Computed values

According to transition-state theory on ωB97M-V//r2SCAN+rVV10 with a CCSD(T) cluster correction, the etch step (*N)2(*NH)SiF + H2(g) → (*N)2SiHF···*NH2 (H2 adding across the Si-N back bond (to *NH)) on (0001) surface of β-Si₃N₄ with 6.0 NH₂ nm⁻² and 6.0 NH nm⁻² (1.50 nm² cell) (remark: r2SCAN+rVV10 missed its lab check on barriers) has a log10 of the rate of crossing the barrier in s⁻¹ (from the gas at 1 Torr, per free site, 25 °C) of -45.2, a log10 of the rate of crossing the barrier in s⁻¹ (from the gas at 1 Torr, per free site, 250 °C) of -24.2 and a log10 of the rate of crossing the barrier in s⁻¹ (from the gas at 1 Torr, per free site, 600 °C) of -13.0.

At the LAK level, Sr₃Hg₂ (P4/mbm) (r2SCAN structure) (remark: a lower, magnetic state may exist) shows a ballistic conductance per area (across the (001) plane) of 0.361 ×10¹⁵ S/m², a ballistic conductance per area (across the (100) plane) of 0.269 ×10¹⁵ S/m², a ballistic conductance per area (across the (110) plane) of 0.297 ×10¹⁵ S/m², a ballistic conductance per area (across the (101) plane) of 0.367 ×10¹⁵ S/m² and a ballistic conductance per area (across the (111) plane) of 0.371 ×10¹⁵ S/m².

According to r2SCAN + Boltzmann transport with a constant mean free path, LiIrIn₂ (Fm-3m) (r2SCAN structure) (remark: this method missed its lab check) has an ordinary weak-field Hall coefficient at 295 K (negative if electron-like) of 0.713 ×10⁻¹⁰ m³/C.

According to r2SCAN + defect scattering theory, a Ru vacancy in Ru₂Si (Pnma) (the 4c Ru site whose nearest neighbor is Si at 2.45 Å) (remark: not checked against measurements) has a residual resistivity in the dilute limit (averaged over directions) of 33.9 μΩ cm per at.%, a residual resistivity in the dilute limit (along a) of 44.3 μΩ cm per at.%, a residual resistivity in the dilute limit (along b) of 21.0 μΩ cm per at.% and a residual resistivity in the dilute limit (along c) of 36.5 μΩ cm per at.%.

According to CCSD(T)//ωB97X-D3(BJ), the gas-phase dissociation CoBr3 → CoBr2 + Br (remark: not checked against measurements; some of this molecule's thresholds have a large triples correction) has a bond dissociation energy at 0 K of 1.35 eV.

According to HSE06, Mo substituting for In in InSb (remark: an unsure finite-size correction; spin-orbit coupling matters here, and is left out; less sure for a partly filled d or f shell; this method missed its lab check) has a transition level above valence band (+1/0) of 0.32 eV and a transition level below conduction band (+1/0) of 0.04 eV.

At the optB88-vdW//rev-vdW-DF2 level, the H₂O + I → HI + OH reaction with all species adsorbed on W(110) (remark: the same calculation in rev-vdW-DF2 missed its lab check) shows an activation barrier from the separately adsorbed reactants of 1.17 eV.

According to r2SCAN, C at an interstitial site in monoclinic HfO₂ (P2₁/c) (net spin 1 μB at charge -3 and 0 μB at charge -4, in a metastable form at charge -4) (remark: one charge is never the lowest (negative U); the same atoms are lower as another defect; the host also self-traps holes; such barriers missed their lab check, and real ones can be far lower) has a Marcus capture barrier (hole capture at charge -4) of 1.07 eV.

At the HSE06 level, Se on O's site in alpha-quartz SiO2 (P3221) (remark: the host's gap may be too narrow) shows a transition level above valence band (+1/0) of 2.12 eV and a transition level below conduction band (+1/0) of 5.71 eV.

At the r2SCAN+rVV10 level, a 6-atom Ag cluster on 4H-SiC(0001), with one H on each top Si atom (lowest heaped or upright form) shows a shortest Ag-Ag distance within the cluster of 2.67 Å, a shortest distance to a surface H atom of 2.17 Å, a net Bader charge on the cluster of 0.05 e, a net Hirshfeld spin moment on the cluster of 0.0 μB and an adhesion energy against the free cluster frozen in this shape (positive if bound) of 1.20 eV.

At the transition-state theory on r2SCAN+rVV10 level, Sb/Cu(100) (single adatom) (remark: this method missed its lab check on barriers; the prefactor is assumed, and may be tenfold off) shows a rate per path of exchange with a surface atom (25 °C) of 3.2e-05 s⁻¹, a rate per path of exchange with a surface atom (100 °C) of 0.081 s⁻¹, a rate per path of exchange with a surface atom (250 °C) of 600 s⁻¹ and a rate per path of exchange with a surface atom (400 °C) of 84000 s⁻¹.

According to r2SCAN + T-matrix and Boltzmann transport, As at an interstitial site in cubic diamond (C) (charge +1, 2 unpaired electrons, no free-carrier scattering) (remark: this method missed its lab check on dopants that give free carriers; leaves out scattering by the defect's spin or reorientation; rough, as it's largely extrapolated to long waves) has a lattice thermal conductivity at 300 K (1e21 defects/cm³) of 105 W/(m K).

According to RPBE//rev-vdW-DF2, atomic O adsorbed on Si-terminated C49-TiSi2(021) (axes a < c < b) (remark: the same calculation in rev-vdW-DF2 missed its lab check) has a formation energy (against H2O(g) and H2(g)) of -0.88 eV.

According to r2SCAN+rVV10//rev-vdW-DF2, SiBr₂Cl(a) → SiBrCl(a) + Br(a) on the Si-terminated (112) face of the tetragonal polymorph of MoSi₂ (remark: the same calculation in rev-vdW-DF2 missed its lab check) has an activation barrier from the adsorbed reactant of 0.18 eV.

According to HSE06 on r2SCAN geometries, an In atom (with a share of the trapped electrons; neighbours O at 2.26, 2.41, 2.52 and 2.54 Å; nearest metal In at 3.18 Å; 2.66 Å from the defect) at interstitial H (charge -1; as a hydroxyl; nearest metals Zn at 2.6 Å, In at 2.7 Å, In at 2.7 Å, In at 2.7 Å and In at 2.9 Å) in amorphous InGaZnO4 (cooled at 270 K/ps) (remark: such values missed their lab check, which had only other elements; a learned potential made the glass; it may ionize in a larger cell; metals trap two of the electrons, and in HSE06 such forms are almost never as stable as charge +1) has a quadrupole coupling C_Q of ¹¹⁵In of -205 MHz and a field-gradient asymmetry η of 0.41.

According to rev-vdW-DF2, CH₃NC(CH₃)NCH(ads) → CH₃NC(CH₃)NC(ads) + H(ads) on the Ru(0001) surface (remark: this method missed its lab check) has an activation barrier from the adsorbed reactant of 0.59 eV.

According to r2SCAN-D4/SMD//B3LYP-D4, the aqueous cleavage of the Ta-O bond of TaO(OH)2-OTaO(OH)2 (a cluster model of Ta2O5) by H2O2 (keeping its O-O bond) (3 further explicit waters, etchant at 1 mol/L, a path on which the metal first binds the new group) (remark: this method missed its lab check; the change with temperature is unreliable; the metal has fewer neighbors than in many solids, so may react far more easily than its film; the metal may hold too few waters; ωB97M-V's barriers on metals are below measured ones; forms with a further bridge, which can be much lower, were left out) has a log10 of the Eyring rate per bond in s⁻¹ (80 °C, 1 mol/L of etchant) of 4.0.

At the PBEsol level, MgO (Fm-3m) (in shear on (111) along [1-10], other stresses relaxed) (remark: not checked against measurements; in r2SCAN an instability sets in before the peak) shows an engineering shear strain at the peak stress of 28 %.

At the r2SCAN on r2SCAN+rVV10 geometries level, one Xe atom in non-crystalline SiCN hydrogenated to 21 at.% H (cell formula Si₄₆N₃₂C₂₆H₂₈) (at one cell's bottleneck, in a ring of 9 Si, 4 C and 5 N atoms, centred 1.3 Å from the nearest atom of the undisturbed glass, closest contact Xe to H 2.36 Å) (remark: not checked against measurements; the glass is a bond-switching model) shows a barrier to permeation (highest point of the easiest path through the glass, relative to the free gas) of 5.22 eV and a barrier to diffusion (highest point of the easiest path through the glass, relative to the lowest site) of 3.82 eV.

According to r2SCAN, an Ir atom dissolved interstitially in amorphous Ta₃₉Al₁₄N₄₇ (relaxed from the largest voids, mean over sites) (remark: a learned potential made the glass) has a Bader charge of Ir (at the easiest hop's saddle) of -1.39 e, a Bader volume of Ir (at the easiest hop's saddle) of 23.5 Å³, a magnetic moment of Ir (at the easiest hop's saddle) of 0.0 μB and a distance from Ir to its nearest atom (at the easiest hop's saddle) of 2.28 Å.

According to scalar-relativistic ωB97M-V, an isolated neutral F–Os atom pair (lowest electronic state found, classical scattering by the repulsive part of the potential, by centre-of-mass energy) (remark: not checked against measurements) has a momentum-transfer cross section (at 100 eV) of 2.95 Å², a momentum-transfer cross section (at 300 eV) of 1.84 Å², a momentum-transfer cross section (at 1000 eV) of 0.990 Å² and a momentum-transfer cross section (at 3000 eV) of 0.490 Å².

At the ωB97M(2) with measured sublimation enthalpies level, the reaction Ir(MeCp)(chd)(g) + 9/2 CH3CH(CH3)OH(g) → Ir(s) + 9/2 CH3C(CH3)O(g) + 6 C2H4(g) (chd: 1,3-cyclohexadiene) (remark: the same calculation in ωB97M-V missed its lab check) shows a reaction enthalpy at 298 K of 4.59 eV.

According to PBEsol on r2SCAN geometries, interstitial Al (Alᵢ) diffusion in ZrB₂ (P6/mmm) (remark: not checked against measurements; a lower path may be missing) has a migration barrier (in all three dimensions) of 3.87 eV and a migration barrier as a true interstitial, never resting on a host atom's site of 0.34 eV.

According to LAK on r2SCAN geometries, an O atom (bonded to 4 In; 3.61 Å from the defect) at interstitial H (charge -1; as a hydroxyl; nearest metals In at 2.4 Å, In at 2.5 Å, Ga at 2.6 Å, Zn at 2.7 Å and Zn at 2.8 Å) in amorphous In-Ga-Zn-O (In:Ga:Zn = 3:1:2) (remark: such values missed their lab check; a learned potential made the glass; metals trap two of the electrons, and in HSE06 such forms are almost never as stable as charge +1) has a quadrupole coupling C_Q of ¹⁷O of -0.85 MHz.